| Crystal | Symmetry | Case | Theory | Remark | Result |
|---|---|---|---|---|---|
| In-Ga-Zn oxide (amorphous, 4:1:1 metal atomic ratio) | - | H atom (neighbours Zn at 1.75 Å (which has 4 O), Ga at 1.80 Å (4 O), In at 2.40 Å (4 O); nearest O at 2.52 and 2.55 Å) at an O vacancy holding one H (charge 0; as H on metal; the missing O was bonded to 2 In, 1 Ga and 1 Zn; nearest metals Zn at 1.9 Å, In at 1.9 Å, Zn at 2.7 Å, In at 2.7 Å and In at 3.5 Å) | HSE06 on r2SCAN geometries | not checked against measurements; a learned potential made the glass; it may ionize in a larger cell; this form is never the stable one in HSE06 | isotropic ¹H hyperfine coupling 33 MHz; principal ¹H hyperfine value (smallest in size) 31.2 MHz; principal ¹H hyperfine value (middle in size) 31.5 MHz; principal ¹H hyperfine value (largest in size) 36.4 MHz |
| B–Se pair (neutral atoms, isolated) | - | lowest-energy state found, μ > 0 for Se(δ+) polarity | scalar-relativistic r2SCAN | - | dipole moment (0.8 Å apart) 1.28 D; dipole moment (0.9 Å apart) 1.38 D; dipole moment (1 Å apart) 1.09 D; dipole moment (1.1 Å apart) 0.85 D; dipole moment (1.2 Å apart) 0.67 D; dipole moment (1.3 Å apart) 0.49 D |
| SiMe3(OEt) adsorbed on amorphous SiO2 with 4.1 F per nm² | - | 0.69 intact molecules per nm² | ωB97M-V//r2SCAN+rVV10 | not checked against measurements; one small patch, and a learned potential made the glass; the surface is metastable, as it has a lower form | adsorption energy (negative if bound) -0.73 eV |
| zinc-blende gallium monophosphide | - | boron substitutional on phosphorus, net charge -2 per defect, number density 1 x 10^20/cm^3, scattering by free charge carriers excluded | r2SCAN + T-matrix and Boltzmann transport | this method missed its lab check on dopants that give free carriers; the defect's scattering is probably a little low | lattice thermal conductivity at 300 K (with only the defect's force-constant change) 78.8 W/(m K) |
| In-Ga-Zn oxide (amorphous, 2:1:1 metal atomic ratio) | - | In atom (bonded to 5 O; 3.91 Å from the defect) at interstitial H (charge -1; as a hydroxyl; nearest metals Zn at 2.1 Å, Zn at 2.3 Å, Ga at 2.3 Å, In at 2.7 Å and In at 3.0 Å) | r²SCAN | not checked against measurements; a learned potential made the glass; it may ionize in a larger cell; metals trap two of the electrons, and in HSE06 such forms are almost never as stable as charge +1; without the cell's charged background, about 0.2 eV higher per unit of positive charge; with the core hole its sign may differ | initial-state In 1s binding-energy shift (relative to its element's mean in the defect-free film) 0.43 eV; initial-state In 1s binding-energy shift (relative to the same atom without the defect) 0.00 eV |
| one Ru interstitial in carbon-doped oxide (SiCOH) with one in four bridges being CH2 | - | q = 0, ensemble mean over amorphous models, lowest-energy site in each | DD-PBE0 on r2SCAN geometries | not checked against measurements; the glass is a bond-switching model; this method may prefer other sites | solution energy (against a free Ru atom) -0.77 eV |
| P21/c ZrO2 with 3.12% of the cations replaced by Ca, charge-balanced by O vacancies at 1.56% site concentration | - | polar-phase (111) in-plane lattice, ε∥ = +3%, this phase in its lowest-energy epitaxial orientation, single quasirandom Zr31CaO63 supercell | LDA | not checked against measurements | mean static permittivity (at fixed strain) 20.7; static permittivity normal to the film (at fixed strain, with its long axis at about 55° to the film's normal, its twofold axis at about 55° to the film's normal and the normal within its obtuse angle) 21.0; mean optical permittivity 5.36; lowest principal static permittivity (at fixed strain) 17.2; middle principal static permittivity (at fixed strain) 21.8; highest principal static permittivity (at fixed strain) 23.0 |
| SrNb4O6 | P4/mmm | r²SCAN geometry | r2SCAN + spin-orbit coupling + Boltzmann transport with a constant relaxation time | the same calculation in r2SCAN missed its lab check on Hall coefficients for a constant mean free path; the mean Hall coefficient's sign depends on the scattering that is assumed; so anisotropic that a polycrystal's value can lie far from the mean; numerically unsure, as it hardly conducts in one direction | ordinary weak-field Hall coefficient at 295 K (negative if electron-like) (field along a) 0.347 ×10⁻¹⁰ m³/C; ordinary weak-field Hall coefficient at 295 K (negative if electron-like) (field along c) -2.59 ×10⁻¹⁰ m³/C; ordinary weak-field Hall coefficient at 295 K (negative if electron-like) (averaged over directions) -0.631 ×10⁻¹⁰ m³/C |
| isolated Ru adatom on Ta(110) whose top layer contains Cr at a fraction of 1/4 | - | - | r2SCAN+rVV10 | not checked against measurements; the program warned about an electronic state; the added element's arrangement is assumed | hopping diffusion barrier in the easiest direction 0.997 eV; barrier for exchange with a surface atom 1.196 eV |
| the gas-phase protolysis Pt(acac)2 + CH3OH → Pt(CH3O)(acac) + Hacac | - | Hacac: acetylacetone (enol), acac: acetylacetonate | collision-limit rate theory on PBE0-D3(BJ)//ωB97X-D3(BJ) | the same calculation in ωB97M-V missed its lab check on rates; no saddle was found, and the real rate may be far lower | log10 of an upper bound on the rate constant in cm³ molecule⁻¹ s⁻¹ (100 °C, high-pressure limit) -34.1; log10 of an upper bound on the rate constant in cm³ molecule⁻¹ s⁻¹ (200 °C, high-pressure limit) -28.2; log10 of an upper bound on the rate constant in cm³ molecule⁻¹ s⁻¹ (300 °C, high-pressure limit) -24.4; log10 of an upper bound on the rate constant in cm³ molecule⁻¹ s⁻¹ (400 °C, high-pressure limit) -21.7 |
| hydroxylated wurtzite ZnO(0001), with 5.6 bridging OH per nm², after adsorbing 0.9 HF per nm² | - | 1.08 nm² cell | r2SCAN+rVV10 | a rebuilt layer, which a real surface needn't reach; the polar slab has an unscreened field | highest occupied level of the slab (relative to vacuum) -5.22 eV; lowest unoccupied level of the slab (relative to vacuum) -3.58 eV |
| tungsten aluminium boride MAB phase | - | - | HSE | not checked against measurements | product ρλ of resistivity and mean free path (constant mean free path, along a) 14.6 ×10⁻¹⁶ Ω m²; product ρλ of resistivity and mean free path (constant mean free path, along b) 65.8 ×10⁻¹⁶ Ω m²; product ρλ of resistivity and mean free path (constant mean free path, along c) 25.0 ×10⁻¹⁶ Ω m²; product ρλ of resistivity and mean free path (constant mean free path, averaged over directions) 24.3 ×10⁻¹⁶ Ω m² |
| the reaction COOH* → CO* + OH* on Al-terminated Al3Ta(110) | - | - | optB88-vdW//rev-vdW-DF2 | the same calculation in rev-vdW-DF2 missed its lab check | activation barrier from the adsorbed reactant 0.64 eV |
| molybdenum adatom on a free-standing trigonal-prismatic (2H) MoS2 monolayer | - | - | r2SCAN+rVV10 | the same atoms are lower as another defect; not checked against measurements | binding energy of the free neutral atom to the sheet (positive if bound) 1.19 eV |
| amorphous In-Ga-Zn oxide (In:Ga:Zn = 1:3:2) | - | O atom (neighbours Ga at 1.82 Å (which has 4 O), Ga at 1.83 Å (4 O), Zn at 2.06 Å (4 O); 3.9 Å from the defect) at an O vacancy (charge 0; the missing O was bonded to 1 In, 1 Ga and 1 Zn; nearest metals Zn at 1.7 Å, In at 2.0 Å, Ga at 2.6 Å, Zn at 3.2 Å and Ga at 3.6 Å) | HSE06 on r2SCAN geometries | such values missed their lab check; a learned potential made the glass | quadrupole coupling C_Q of ¹⁷O 4.61 MHz; field-gradient asymmetry η 0.73 |
| a vacancy of Se in free-standing monolayer SnSe (puckered) | - | - | r2SCAN+rVV10 + spin-orbit coupling | one charge is never the lowest in HSE06 (negative U); an unsure charge correction; such values missed their lab check | transition level above valence band (-1/-2) 0.94 eV; transition level below conduction band (-1/-2) 0.36 eV; transition level relative to the vacuum level (-1/-2) -3.70 eV |
| a-Si3N4 surface at coverages of 4.3 nm⁻² for NH2 and 4.3 nm⁻² for NH | - | etch step (*N)2(*NH)Si(NH2) + HF(g) → (*N)2(*NH)SiF + NH3(g) (HF replacing NH2), at the Si atom initially coordinated to four N atoms at 1.71, 1.71, 1.81 and 1.85 Å, breaking the 1.71 Å bond, 1.16 nm² supercell | rev-vdW-DF2//r2SCAN+rVV10 | not checked against measurements; one patch of a glass that a learned potential made; one site of one small amorphous model; the surface is metastable, as it has a lower form | adsorption energy before reaction (negative if bound) -0.64 eV; reaction energy (from the separated reactants to the separated products, at the best site found) -0.92 eV |
| Si substituting for Hf at the 180° domain wall on (110) in ferroelectric orthorhombic (Pca2_1) HfO2 | - | with the tetragonal pattern reversed and the polar layers in register, charge 0, defect at (0, 0, 0) of the non-polar parent's cell, one defect per 73 Å² of wall, wall moving with oxygen crossing the cation plane | r2SCAN+rVV10 | not checked against measurements; depends on the cell's width | highest overall climb for the wall to pass the defect (easier direction) 0.781 eV; highest overall climb for the wall to pass the defect (harder direction) 1.024 eV; barrier for the same area of wall without the defect 0.264 eV |
| platinum | Fm-3m | freestanding (111) thin film (t = 4.98 nm), 22-layer slab | RPBE on rescaled PBEsol geometries | - | density of states at the Fermi level 2.23 states/(eV atom) |
| InGaZnO4 in a low-density amorphous state at 4.75 g/cm³ | - | Ga atom (with a share of the trapped electrons; neighbours O at 1.84, 1.84 and 1.95 Å; nearest metal In at 2.68 Å; 1.63 Å from the defect) at an O vacancy (charge 0; the missing O was bonded to 1 In and 2 Ga; nearest metals In at 1.6 Å, Ga at 1.6 Å, Ga at 2.5 Å, Ga at 3.3 Å and Ga at 3.6 Å) | LAK on r2SCAN geometries | such values missed their lab check; a learned potential made the glass; includes a lasting rearrangement of the glass | quadrupole coupling C_Q of ⁷¹Ga 16.4 MHz; field-gradient asymmetry η 0.20 |
| splitting of Y(OH)F(H2O)-OY(OH)2(H2O) (Y2O3 model cluster) at the Y–O bond by H2O2 (its O–O bond remaining unbroken) under aqueous conditions | - | 3 added explicit waters, c(etchant) = 1 mol/L, via initial addition of the new group to the metal | ωB97M-V/SMD//B3LYP-D4 | this method missed its lab check; includes the metal's uptake of water; the metal may hold too few waters; forms with a further bridge, which can be much lower, were left out | Gibbs energy of the reactant complex relative to the separated reactants (25 °C) -54.6 kJ/mol; Gibbs energy of the first transition state relative to the separated reactants (Y-O forms and H transfer, 25 °C) -39.4 kJ/mol; Gibbs energy of the intermediate relative to the separated reactants (with the bond whole and a new group other than water on the metal, 25 °C) -88.1 kJ/mol; Gibbs energy of the second transition state relative to the separated reactants (Y-O breaks, 25 °C) -46.1 kJ/mol; Gibbs energy of the product complex relative to the separated reactants (25 °C) -49.3 kJ/mol |
| reaction (Cp)* → cyclo[CCHCHCHCH]* + H* on Al-terminated γ-TiAl(110) | - | - | optB88-vdW//rev-vdW-DF2 | not checked against measurements | reaction energy (each species adsorbed separately) 0.01 eV |
| Ru(0001) with adsorbed CH3CCH | - | - | detailed balance with unit sticking on rev-vdW-DF2 | this method missed its lab check on binding energies | log10 of the desorption rate constant in s⁻¹ (200 °C) -15.6; log10 of the desorption rate constant in s⁻¹ (300 °C) -9.9; log10 of the desorption rate constant in s⁻¹ (400 °C) -5.9 |
| gas-phase ligand-exchange reaction BCl3 + SiH2Cl2 → BHCl2 + SiHCl3 | - | - | CCSD(T)//ωB97X-D3(BJ) | not checked against measurements | reaction enthalpy at 298 K -21.2 kJ/mol |